Calculated properties

We ran GGA-PBEsol on Fr2ZnTe2 [No. 72] and found that its enthalpy of formation is -0.82 eV atom⁻¹.
We ran MACE-MPA-0 (machine-learned potential) on Sr2ScPO6 [No. 225] and found that its enthalpy of formation is -2.99 eV atom⁻¹.
When Mg2SiGeSe6 [No. 146] is calculated with rMS-RPBEl (remark: doubtful: the cell isn't fully relaxed), the enthalpy of formation is -0.50 eV atom⁻¹.
When SrCaCdGa [No. 216] is calculated with OFR2, the enthalpy of formation is -0.35 eV atom⁻¹.